Simulation summary

1. tetragonal Co₄PdAl₅ (space group P4/mmm): PET-OMat-S (machine-learned potential) volume per atom 12.2 Å³ per atom
2. rhombohedral AuNCO (space group R3̄): r2SCAN+D3(BJ) formation energy per atom 0.42 eV per atom
3. tetragonal UIrGa₅ (space group P4/mmm): DFT-r2SCAN unit-cell edge length a 4.311 Å, lattice constant c 6.676 Å, density ρ 10.43 g/cc, average nearest-neighbour interatomic distance 2.654 Å, shortest U–neighbor distance in the first coordination shell 2.933 Å, distance from uranium to the furthest atom in its first coordination sphere 3.338 Å; vs measured: a = 4.317, c = 6.745 Å (HoCoGa5 type, diffraction)
4. AgSn2Se3 (space group Immm): SevenNet-0 (machine-learned potential) bulk modulus B_0 53 GPa